First-principles data

compound & space group & system & theory & Sc magnetic moment in the lowest-energy configuration [μ_B] & ΔV_rel (ground state) [Å^3] & shortest Sc-Zr distance in the lowest-energy state [Å] \\
\hline
zirconium & No. 194 & scandium diffusion via vacancies, substitutional on the Zr site, paired with V_Zr & DFT-r2SCAN & 0 & -9.7 & 3.18 \\